Compound & Symmetry & Case & Method & Remark & Result \\
\hline
IrO₂ (iridium oxide) & P4₂/mnm & boron trapped by the oxygen vacancy, B adjacent to 3 O, with Ir of the host shifted off the regular lattice sites & r2SCAN+rVV10 on rescaled r2SCAN geometries & not checked against measurements & binding energy of interstitial B to the vacancy (positive if they attract, without zero-point energy) 0.65 eV; binding energy of interstitial B to the vacancy (positive if they attract, with zero-point energy from r2SCAN) 0.67 eV \\
VSi₂ (vanadium disilicide) & P6₂22 & boron trapped by the silicon vacancy, 5 Si and 5 V around the boron atom & PBEsol on rescaled r2SCAN geometries & not checked against measurements & binding energy of interstitial B to the vacancy (positive if they attract, without zero-point energy) 2.45 eV; binding energy of interstitial B to the vacancy (positive if they attract, with zero-point energy from r2SCAN) 2.51 eV \\
Ti₂N (dititanium nitride) & P4₂/mnm & boron trapped by the nitrogen vacancy, B at a site neighboring 6 Ti & RPBE on rescaled r2SCAN geometries & not checked against measurements & binding energy of interstitial B to the vacancy (positive if they attract, without zero-point energy) 1.85 eV; binding energy of interstitial B to the vacancy (positive if they attract, with zero-point energy from r2SCAN) 1.85 eV \\
Al₃Ru₂ & I4/mmm & boron trapped by the ruthenium vacancy, B with 4 Ru and 1 Al neighbors, one Al leaving its site to form the antisite Al_Ru & r2SCAN & not checked against measurements & binding energy of interstitial B to the vacancy (positive if they attract, without zero-point energy) 1.32 eV; binding energy of interstitial B to the vacancy (positive if they attract, with zero-point energy) 1.35 eV \\